| Formula | Symmetry | Theory | Total magnetic moment per atom [μB per atom] |
|---|---|---|---|
| FeClF2 | P42/mnm | r²SCAN+U | 0.00 |
| tetragonal Mn5CoGa2 | I-42d | r2SCAN | 0.28 |
| gamma-sodium aluminum dioxide | - | r2SCAN | 0.00 |
| NaLiSb2O6 | C2/m | HSE06 | 0.00 |
| post-perovskite NaIrO3 | - | PBE | 0.00 |
| hexagonal Sc2Ni3Be7 | P6/mmm | r2SCAN | 0.00 |
| orthorhombic MoFe2B4 | Immm | r2SCAN | 0.00 |
| Cs2PaF7 | P63mc | r2SCAN | 0.00 |
| hexagonal GdNb2B6 | P6/mmm | r2SCAN | 0.00 |
| rhombohedral Sc3Zr(BO3)4 | R32 | PBE | 0.05 |
| NaTlSe3 | Cmc21 | r²SCAN+rVV10 | 0.00 |
| KBiFe2O5 | P2/c | r²SCAN+U | 0.00 |
| Co2Be | I4/mcm | r2SCAN | 1.07 |
| monoclinic Ta2O4ICl | C2/m | r²SCAN+rVV10 | 0.00 |
| tetragonal MgBe(BH4)4 | P-4 | r²SCAN+rVV10 | 0.00 |
| orthorhombic BaSb2O4 | Pbcn | r²SCAN+rVV10 | 0.00 |